amorphous oxide with a metal composition of In:Ga:Zn = 2:1:2, Zn atom (bonded to 4 O; 2.45 Å from the defect) at interstitial H (charge +1; as a hydroxyl; nearest metals Zn at 2.4 Å, Zn at 2.5 Å, In at 2.8 Å, Ga at 3.0 Å and In at 3.1 Å) | r²SCAN (remark: not checked against measurements; a learned potential made the glass; without the cell's charged background, about 0.2 eV higher per unit of positive charge; with the core hole its sign may differ) | initial-state Zn 1s core-level binding energy shift relative to the Zn average in the defect-free film -0.05 eV | initial-state Zn 1s core-level binding energy shift relative to the same atom in the defect-free structure 0.50 eV